First-principles data

D022 VNi3 in I4/mmm, No. 139 was studied in HSEsol, where its density of states within about 0.2 eV of the Fermi energy equals 0.342 states/eV per atom and its average v_F equals 4.717 10⁵ m/s. Within TM, Ta2WMoC4 in Pmm2, No. 25 is found to have an average volume per atom of 11 Å³ per atom. LaPd2Cd in R-3m, No. 166 was studied in DFT-HSE06, where its bulk modulus B_0 equals 74 GPa. HfTaAl in Ima2, No. 46 was studied in DFT-PBEsol, where its average volume per atom equals 18 Å³ per atom.